DFT results

Crystal	Case	Theory	Remark	Result
amorphous gallium zinc oxide with an atomic Ga:Zn ratio of 1:5	Zn atom (bonded to 5 O at 1.97 to 2.44 Å), non-defective cell, melt-quench realization 7	LAK on r2SCAN geometries	such values missed their lab check; a learned potential made the glass	C_Q(⁶⁷Zn) 6.4 MHz
amorphous Ga-Zn oxide (Ga:Zn = 1:1)	Zn atom (bonded to 4 O at 1.92 to 2.15 Å), defect-free, quenched sample 3	LAK on r2SCAN geometries	such values missed their lab check; a learned potential made the glass	C_Q(⁶⁷Zn) -24.0 MHz
amorphous mixed oxide of indium, gallium and zinc in the atomic proportions 1:3:6	Zn atom (bonded to 4 O; 2.03 Å from the defect) at an O vacancy (charge +2; the missing O was bonded to 1 Ga and 3 Zn; nearest metals Zn at 2.0 Å, Zn at 2.5 Å, Zn at 2.8 Å, Zn at 2.8 Å and Ga at 3.0 Å)	HSE06 on r2SCAN geometries	such values missed their lab check; a learned potential made the glass; includes a lasting rearrangement of the glass	C_Q(⁶⁷Zn) 36.2 MHz
amorphous indium zinc oxide with an atomic In:Zn ratio of 1:5	Zn atom (bonded to 4 O; 3.96 Å from the defect) at an O vacancy (charge 0; the missing O was bonded to 4 Zn; nearest metals Zn at 1.7 Å, Zn at 1.7 Å, Zn at 1.8 Å, Zn at 2.4 Å and Zn at 3.2 Å)	r2SCAN	such values missed their lab check; a learned potential made the glass	C_Q(⁶⁷Zn) 11.9 MHz; asymmetry parameter η of the electric field gradient tensor 0.38
amorphous indium zinc oxide with an atomic In:Zn ratio of 1:2	Zn atom (bonded to 3 O and 1 H; to 4 O without the defect; 1.82 Å from the defect) at an O vacancy holding one H (charge +1; as H on metal; the missing O was bonded to 4 Zn; nearest metals Zn at 1.8 Å, Zn at 1.8 Å, Zn at 2.0 Å, Zn at 2.4 Å and Zn at 3.1 Å)	HSE06 on r2SCAN geometries	such values missed their lab check; a learned potential made the glass	C_Q(⁶⁷Zn) 21.9 MHz
amorphous mixed oxide of indium, gallium and zinc in the atomic proportions 2:1:2	Zn atom (bonded to 5 O; 3.29 Å from the defect) at an O vacancy holding two H (charge +2; as one H on metal and a hydroxyl; the missing O was bonded to 3 In and 1 Zn; nearest metals Zn at 1.9 Å, In at 2.1 Å, In at 2.2 Å, Ga at 3.7 Å and In at 3.8 Å)	r2SCAN	such values missed their lab check; a learned potential made the glass	C_Q(⁶⁷Zn) 11.9 MHz; asymmetry parameter η of the electric field gradient tensor 0.52
amorphous gallium zinc oxide with an atomic Ga:Zn ratio of 1:2	Zn atom (bonded to 4 O; 3.78 Å from the defect) at an O vacancy holding one H (charge -1; as H on metal; the missing O was bonded to 2 Ga and 1 Zn; nearest metals Zn at 1.8 Å, Ga at 1.9 Å, Ga at 2.1 Å, Zn at 2.7 Å and Ga at 3.4 Å)	HSE06 on r2SCAN geometries	such values missed their lab check; a learned potential made the glass; metals trap two of the electrons, and in HSE06 such forms are almost never as stable as charge +1	C_Q(⁶⁷Zn) 38.0 MHz
amorphous gallium zinc oxide with an atomic Ga:Zn ratio of 2:1	Zn atom (bonded to 4 O; 3.74 Å from the defect) at an O vacancy holding two H (charge 0; as two H on metals; the missing O was bonded to 2 Ga and 2 Zn; nearest metals Zn at 1.7 Å, Ga at 2.0 Å, Ga at 2.2 Å, Zn at 2.4 Å and Zn at 3.5 Å)	HSE06 on r2SCAN geometries	such values missed their lab check; a learned potential made the glass; the sign means little, as η is near 1	C_Q(⁶⁷Zn) 17.4 MHz
amorphous In-Zn oxide (In:Zn = 1:3)	Zn atom (bonded to 4 O; 3.99 Å from the defect) at an O vacancy with one H 3.5 Å away (charge -1; as H on metal; the missing O was bonded to 1 In and 3 Zn; the metals nearest to the vacant site are Zn at 1.5 Å, Zn at 2.0 Å, Zn at 2.1 Å, In at 2.1 Å and In at 3.5 Å)	LAK on r2SCAN geometries	such values missed their lab check; a learned potential made the glass; it may ionize in a larger cell; metals trap two of the electrons, and in HSE06 such forms are almost never as stable as charge +1; the sign means little, as η is near 1	C_Q(⁶⁷Zn) 12.3 MHz
amorphous mixed oxide of indium, gallium and zinc in the atomic proportions 2:1:3	Zn atom (bonded to 4 O; 3.49 Å from the defect) at an O vacancy (charge +2; the missing O was bonded to 2 In and 1 Zn; nearest metals Zn at 2.1 Å, In at 2.4 Å, In at 2.8 Å, Zn at 3.1 Å and Zn at 3.1 Å)	LAK on r2SCAN geometries	such values missed their lab check; a learned potential made the glass; includes a lasting rearrangement of the glass	C_Q(⁶⁷Zn) 13.5 MHz